DFT results

Within optB88-vdW//rev-vdW-DF2, CH3O* dissociation to HCHO* + H* at the (10-15) surface of ruthenium (remark: the same calculation in rev-vdW-DF2 missed its lab check) is found to have an activation barrier relative to the adsorbed reactant of 0.67 eV.